monoclinic Ga2Ru2Ca2C [C2/m, #12] by r²SCAN => absorption of a small sphere in water (400 to 700 nm) 18 μm²/μm³, absorption of a small sphere in water (700 to 1350 nm) 6.1 μm²/μm³
monoclinic Li2GaAlSi2O8·2H2O [P21, #4] by r²SCAN => electron density of states mass 0.53 m_e, effective density of conduction states at 300 K 9.7e+18 per cm³, distance to the next conduction band 1.28 eV, hole mass 31 m_e, hole density of states mass 17 m_e, effective density of valence states at 300 K 1.7e+21 per cm³